Calculated properties

| Compound | System | Theory | Remark | Isotropic ²⁹Si hyperfine parameter A_iso [MHz] | Axial spin-dipolar term b of the ²⁹Si A-tensor (A∥ = a_iso + 2b) [MHz] |
|---|---|---|---|---|---|
| 4H-carborundum | substitutional scandium on the silicon site next to substitutional vanadium on the silicon site, 4H polytype, charge +1, spin 1/2, on the quasi-cubic site of Si and the quasi-cubic site of Si, about C1 symmetry, nucleus: Si with 4 C at 1.86 to 1.88 Å, 1.86 Å from the atom with the most spin, mean of 2 alike | DD-PBE0 on HSE06 geometries | the isotropic part lacks core polarization | 24.9 | -0.70 |